{"formula": "wurtzite CoO(0001) with 5.7 bridging OH per nm² (a model of cobalt's native oxide) versus amorphous SiO2 with 4.1 OH per nm²", "case": "initial uptake of tetrakis(dimethylamido)molybdenum with no inhibitor, 10 Pa precursor partial pressure", "xc": "transition-state theory on HSE06-D3(BJ)//r2SCAN+rVV10 (no better than guessing on published processes)", "remark": "r2SCAN+rVV10 missed its lab check on sticking probabilities; first steps on ideal surfaces, not a film's selectivity; one patch of a glass that a learned potential made; the slab has a lower form; this approach missed its lab check on selectivity; uptake on SiO2 may be too high", "log10 of the uptake rate on oxidised Co over that on SiO2 (150 °C)": 0.0, "log10 of the uptake rate on oxidised Co over that on SiO2 (250 °C)": 0.0, "log10 of the uptake rate on oxidised Co over that on SiO2 (350 °C)": 0.0}